## NiTaTi<sub>2</sub> [P4/mmm, #123]
PBEsol results
volume: 15 Å³ per atom

## LaO<sub>4</sub>Y<sub>2</sub> [Cmcm, #63], +1.5% equibiaxial strain in (001)
HISS results
energy relative to the unstrained cell: 5.820 meV/atom
mean in-plane stress, positive in tension: 4.259 GPa

## AgFe<sub>2</sub>Ga<sub>3</sub> [P4/mmm, #123], same cell size and shape as Fe<sub>2</sub>AgAl<sub>3</sub>
HSE06 results
density of states within about 0.2 eV of the Fermi level: 0.202 states/eV per atom
spin polarisation near the Fermi level: 5.42 %
largest spin moment on one atom: 2.473 μB

## Cr<sub>2</sub>NbO<sub>8</sub>Ti [C222, #21]
vdW-DF-cx results
density of states within about 0.4 eV of the Fermi level: 0.285 states/eV per atom
spin polarisation near the Fermi level: 98.83 %
largest spin moment on one atom: 2.345 μB

## CdCo<sub>2</sub>GaIr<sub>2</sub>Ti<sub>2</sub> [P-4m2, #115]
vdW-DF-C09 results
density of states within about 0.2 eV of the Fermi level: 0.399 states/eV per atom

## AgCd<sub>2</sub>GaO<sub>4</sub> [Ama2, #40]
MACE-MPA-0 (machine-learned potential) results
shear modulus (Hill average): 16.90 GPa
Young's modulus (Hill average): 47.80 GPa
highest zone-centre vibration of the computed cell: 577.5 cm⁻¹
energy relative to the I-42m order: 42.31 meV/atom
Poisson's ratio (Hill average): 0.414
longitudinal speed of sound in a polycrystal: 4.313 km/s

## Ge<sub>2</sub>IrY [Cmcm, #63]
r2SCAN results
longest distance from Y to its first shell of neighbours: 3.637 Å

## As<sub>3</sub>Ga<sub>4</sub>N [P3m1, #156], same cell size and shape as Ga<sub>4</sub>NP<sub>3</sub>
r2SCAN results
mean distance to the nearest neighbour: 2.200 Å
mean distance from the As site to its 4 nearest neighbours: 2.329 Å